{"compound": "bare TiN(100)", "system": "bis(ethylcyclopentadienyl)ruthenium adsorbed on a full inhibitor layer of hexafluoroacetylacetone (enol) (bound by Hhfac → C5HO2F6* + ½ H2; 2.8 per nm²), less one molecule per cell,, 1.78 nm² cell, gas at 10 Pa", "method": "transition-state theory on optB88-vdW//r2SCAN+rVV10", "remark": "not checked against measurements; its electronic state is in doubt; with estimated vibrations", "log10 θeq of the intact molecule at 250 °C, neglecting reactions": -7.1}
{"compound": "clean (0001) facet of Ru", "system": "(cyclopentadienyl)tris(dimethylamido)hafnium adsorbed on a full inhibitor layer of trimethoxy(propyl)silane (bound by Si(nPr)(OMe)3 → SiC6H15O3* + ½ H2; 1.9 per nm²), 1.57 nm² cell, gas at 10 Pa", "method": "transition-state theory on optB88-vdW//r2SCAN+rVV10", "remark": "not checked against measurements; with estimated vibrations", "log10 θeq of the intact molecule at 250 °C, neglecting reactions": -6.7}
{"compound": "amorphous Si3N4 with 4.3×10¹⁴ cm⁻² NH2 and 4.3×10¹⁴ cm⁻² NH", "system": "WF6 adsorbed on a full inhibitor layer of acetylacetone (enol) (bound by Hacac + NH2* → C5H7O2* + NH3; 3.4 per nm²), 1.16 nm² cell, gas at 10 Pa", "method": "transition-state theory on r2SCAN+rVV10", "remark": "not checked against measurements; one patch of a glass that a learned potential made; the slab has a lower form; with estimated vibrations", "log10 θeq of the intact molecule at 400 °C, neglecting reactions": -10.0}
{"compound": "dried amorphous SiO2, with strained, exposed Si and 1.4 free OH per nm²", "system": "Mo(CO)6 adsorbed, 1.45 nm² cell, gas at 10 Pa", "method": "transition-state theory on r2SCAN+rVV10", "remark": "not checked against measurements; one patch of a glass that a learned potential made; the slab has a lower form", "log10 θeq of the intact molecule at 250 °C, neglecting reactions": -7.6}
{"compound": "non-crystalline HfO2 with 6.7 surface OH groups per square nanometer", "system": "CF3COOH adsorbed, 1.19 nm² cell, gas at 10 Pa", "method": "transition-state theory on r2SCAN+rVV10", "remark": "not checked against measurements; one patch of a glass that a learned potential made", "log10 θeq of the intact molecule at 250 °C, neglecting reactions": -2.6}
{"compound": "bare Cu(111)", "system": "methoxo(methyl)bis(methylcyclopentadienyl)hafnium adsorbed on a full inhibitor layer of 3-hexyne (bound by hexyne → C6H9* + ½ H2; 2.7 per nm²), 1.48 nm² cell, gas at 10 Pa", "method": "transition-state theory on optB88-vdW//r2SCAN+rVV10", "remark": "not checked against measurements; with estimated vibrations", "log10 θeq of the intact molecule at 250 °C, neglecting reactions": -7.0}
{"compound": "clean (110) facet of W", "system": "HfCl4 adsorbed on a full inhibitor layer of 3-hexyne (bound by hexyne → C6H9* + ½ H2; 3.4 per nm²), 1.48 nm² cell, gas at 10 Pa", "method": "transition-state theory on rev-vdW-DF2//r2SCAN+rVV10", "remark": "not checked against measurements; with estimated vibrations", "log10 θeq of the intact molecule at 250 °C, neglecting reactions": -9.6}
{"compound": "non-crystalline Al2O3 with 7.2 surface OH groups per square nanometer", "system": "Mo(CO)6 adsorbed on a full inhibitor layer of aniline (bound by aniline + OH* → C6H6N* + H2O; 4.5 per nm²), less one molecule per cell,, 1.11 nm² cell, gas at 10 Pa", "method": "transition-state theory on HSE06-D3(BJ)//r2SCAN+rVV10", "remark": "not checked against measurements; one patch of a glass that a learned potential made; the slab has a lower form; with estimated vibrations", "log10 θeq of the intact molecule at 250 °C, neglecting reactions": -7.9}
{"compound": "2×1 reconstruction of Si(100) with one OH and one H coadsorbed on each dimer and OH at the same end of every dimer in a row", "system": "HfCl4 adsorbed, 1.18 nm² cell, gas at 10 Pa", "method": "transition-state theory on HSE06-D3(BJ)//r2SCAN+rVV10", "remark": "not checked against measurements", "log10 θeq of the intact molecule at 250 °C, neglecting reactions": -1.4}
{"compound": "bare C54-TiSi2(001) slab", "system": "tricarbonyl(trimethylenemethane)ruthenium adsorbed on a full inhibitor layer of acetic acid (bound by AcOH → C2H3O2* + H*; 3.2 per nm²), less one molecule per cell,, 1.57 nm² cell, gas at 10 Pa", "method": "transition-state theory on rev-vdW-DF2//r2SCAN+rVV10", "remark": "not checked against measurements; its electronic state is in doubt; the slab has a lower form; with estimated vibrations", "log10 θeq of the intact molecule at 250 °C, neglecting reactions": -10.5}
{"compound": "non-crystalline InGaZnO4 with 6.9 surface OH groups per square nanometer", "system": "HfCl4 adsorbed on a full inhibitor layer of butanethiol (bound by BuSH + OH* → C4H9S* + H2O; 5.2 per nm²), 1.16 nm² cell, gas at 10 Pa", "method": "transition-state theory on HSE06-D3(BJ)//r2SCAN+rVV10", "remark": "not checked against measurements; one patch of a glass that a learned potential made; the slab has a lower form; with estimated vibrations", "log10 θeq of the intact molecule at 250 °C, neglecting reactions": -9.3}
{"compound": "amorphous MoO3 with 4.1 OH per nm² (a model of molybdenum's native oxide)", "system": "H2 adsorbed on a full inhibitor layer of (dimethylamino)trimethylsilane (bound by SiMe3(NMe2) + H* → SiC3H9* + C2H7N; 2.7 per nm²), 1.46 nm² cell, gas at 10 Pa", "method": "transition-state theory on rev-vdW-DF2//r2SCAN+rVV10", "remark": "r2SCAN+rVV10 missed its lab check on layers' densities and losses; one patch of a glass that a learned potential made", "log10 θeq of the intact molecule at 250 °C, neglecting reactions": -9.6}
{"compound": "clean (111) facet of Pt", "system": "butanethiol adsorbed, 1.07 nm² cell, gas at 10 Pa", "method": "transition-state theory on rev-vdW-DF2//r2SCAN+rVV10", "remark": "this method missed its lab check on desorption; its electronic state is in doubt", "log10 θeq of the intact molecule at 250 °C, neglecting reactions": 0.0}
{"compound": "hydroxylated m-ZrO2(-111) surface (4.5 bridging OH/nm²)", "system": "MoCl5 adsorbed, 1.33 nm² cell, gas at 10 Pa", "method": "transition-state theory on HSE06-D3(BJ)//r2SCAN+rVV10", "remark": "not checked against measurements; includes a rearrangement of the surface", "log10 θeq of the intact molecule at 250 °C, neglecting reactions": 0.0}
{"compound": "bare Mo(110)", "system": "butylamine adsorbed, 1.12 nm² cell, gas at 10 Pa", "method": "transition-state theory on optB88-vdW//r2SCAN+rVV10", "remark": "not checked against measurements", "log10 θeq of the intact molecule at 250 °C, neglecting reactions": 0.0}
{"compound": "Si0.5Ge0.5(100)-(2×1), with one H on each dimer atom", "system": "SiH2Cl2 adsorbed, 1.22 nm² cell, gas at 10 Pa", "method": "transition-state theory on r2SCAN+rVV10", "remark": "not checked against measurements; one random arrangement of the alloy", "log10 θeq of the intact molecule at 250 °C, neglecting reactions": -9.5}